First-principles data

amorphous InGaZnO4 of low density (4.75 g/cm³), In atom (bonded to 4 O and 1 H; to 5 O without the defect; 1.81 Å from the defect) at interstitial H (charge -1; as H on metal; nearest metals Zn at 1.7 Å, In at 1.8 Å, Zn at 2.9 Å, In at 3.2 Å and Ga at 3.3 Å) by r2SCAN (remark: such values missed their lab check, which had only other elements; a learned potential made the glass; usually not the lowest form at this charge) -> quadrupole coupling C_Q of ¹¹⁵In 233 MHz, field-gradient asymmetry η 0.87